Calculated properties

When orthorhombic ordered Rb0.5Na0.5ZnP (Pmma) (ion: Na, by: vacancy) is calculated with the learned potential PET-MAD (on structures that it relaxed and DFT didn't), the migration barrier for Na by vacancies, by a learned potential is 0.46 eV.

When rhombohedral NaSnP (R3m) (ion: Na, by: vacancy, directions: 1) is calculated with a learned potential (on structures that it relaxed and DFT didn't), the migration barrier for Na by vacancies, by a learned potential is 0.34 eV.